Simulation summary

We ran r2SCAN+D3(BJ)-ATM on bcc Ba (+1.5% equibiaxial strain in (001)) and found that its ab-plane ρ × λ is 24.64 10⁻¹⁶ Ω m², its c-axis resistivity–mean free path product is 25.95 10⁻¹⁶ Ω m², its elastic strain energy is 1.188 meV atom⁻¹ and its mean biaxial stress (tension positive) is 0.200 GPa. When TiInSeS (space group R3m) is calculated with DFT-r2SCAN, the ab-plane ρ × λ is 13.37 10⁻¹⁶ Ω m² and the c-axis resistivity–mean free path product is 81.59 10⁻¹⁶ Ω m². We ran DFT-r2SCAN on Nb2GaC (space group R-3m) and found that its ab-plane ρ × λ is 11.81 10⁻¹⁶ Ω m², its c-axis resistivity–mean free path product is 12.23 10⁻¹⁶ Ω m² and its structural energy difference relative to the R3m form is 83.88 meV atom⁻¹. We ran DFT-PBEsol on MgScPt2Ga2 (space group P-3m1) and found that its ab-plane ρ × λ is 10.10 10⁻¹⁶ Ω m², its c-axis resistivity–mean free path product is 10.09 10⁻¹⁶ Ω m², its ν (Hill average) is 0.341, its polycrystalline longitudinal elastic wave velocity v_l is 4.260 km s⁻¹, its v_t (polycrystal) is 2.092 km s⁻¹ and its θ_D from the mean sound velocity is 275.5 K. We ran DFT-r2SCAN on W2SiP (space group P4mm) and found that its ab-plane ρ × λ is 13.61 10⁻¹⁶ Ω m² and its c-axis resistivity–mean free path product is 13.50 10⁻¹⁶ Ω m². We ran DFT-r2SCAN on ordered Zr0.5Ti0.5N (space group R-3m) and found that its ab-plane ρ × λ is 7.301 10⁻¹⁶ Ω m², its c-axis resistivity–mean free path product is 6.602 10⁻¹⁶ Ω m² and its structural energy difference relative to the P-6m2 form is -94.49 meV atom⁻¹. When Ti2AgPdGa2 (space group P-6m2) is calculated with DFT-PBEsol, the ab-plane ρ × λ is 25.12 10⁻¹⁶ Ω m², the c-axis resistivity–mean free path product is 4.388 10⁻¹⁶ Ω m², the ν (Hill average) is 0.318, the polycrystalline longitudinal elastic wave velocity v_l is 5.219 km s⁻¹, the v_t (polycrystal) is 2.698 km s⁻¹ and the θ_D from the mean sound velocity is 362.0 K. When TiPd3 (space group I4/mmm) is calculated with DFT-PBEsol, the ab-plane ρ × λ is 15.38 10⁻¹⁶ Ω m² and the c-axis resistivity–mean free path product is 13.79 10⁻¹⁶ Ω m². When ScTe (space group P4/nmm) is calculated with DFT-PBEsol, the ab-plane ρ × λ is 13.34 10⁻¹⁶ Ω m² and the c-axis resistivity–mean free path product is 40.85 10⁻¹⁶ Ω m². When ZrTiMo (space group P3m1) is calculated with DFT-r2SCAN, the ab-plane ρ × λ is 26.37 10⁻¹⁶ Ω m² and the c-axis resistivity–mean free path product is 6.437 10⁻¹⁶ Ω m². When LiAgCu (space group P3m1) is calculated with r2SCAN+D3(BJ), the ab-plane ρ × λ is 7.228 10⁻¹⁶ Ω m² and the c-axis resistivity–mean free path product is 16.55 10⁻¹⁶ Ω m². We ran DFT-r2SCAN on Hf2Ir (space group I4/mmm) and found that its ab-plane ρ × λ is 16.38 10⁻¹⁶ Ω m² and its c-axis resistivity–mean free path product is 12.79 10⁻¹⁶ Ω m². When ScPd2Ga (space group P4/mmm) is calculated with DFT-r2SCAN, the ab-plane ρ × λ is 10.81 10⁻¹⁶ Ω m² and the c-axis resistivity–mean free path product is 11.45 10⁻¹⁶ Ω m². We ran DFT-PBEsol on YScPd2Ga2 (space group P-3m1) and found that its ab-plane ρ × λ is 14.72 10⁻¹⁶ Ω m², its c-axis resistivity–mean free path product is 9.266 10⁻¹⁶ Ω m², its ν (Hill average) is 0.326, its polycrystalline longitudinal elastic wave velocity v_l is 4.631 km s⁻¹, its v_t (polycrystal) is 2.353 km s⁻¹ and its θ_D from the mean sound velocity is 298.9 K. We ran DFT-r2SCAN on B2 RuAl (space group Pm-3m) (-2.4% uniaxial strain along [001]) and found that its ab-plane ρ × λ is 5.718 10⁻¹⁶ Ω m², its c-axis resistivity–mean free path product is 5.195 10⁻¹⁶ Ω m², its elastic strain energy is 6.322 meV atom⁻¹ and its uniaxial normal stress (compression negative) is -6.479 GPa. We ran DFT-r2SCAN on LuZnGa2 (space group P4/mmm) and found that its ab-plane ρ × λ is 14.28 10⁻¹⁶ Ω m² and its c-axis resistivity–mean free path product is 12.36 10⁻¹⁶ Ω m².